Q: What does PBEsol+D3 give for C₂₀H₁₀N₄Se₂ (P1̄, #2)?
A: The theoretical band gap is 0.00 eV.

Q: What does DFT (PBEsol) give for KBe₂F₅ (C2, #5) (ε_[001] = -1%, uniaxial)?
A: The theoretical band gap is 7.30 eV.

Task: estimate the PBEsol+DMFT result for ScCr₂AlO₆ (R3, #146) (ε_[0001] = +0.8%, uniaxial).
Answer: theoretical band gap 2.88 eV

Task: estimate the hybrid DFT (HSE06) result for Zr₃TiNb₂Ge₄ (Amm2, #38).
Answer: theoretical band gap 0.00 eV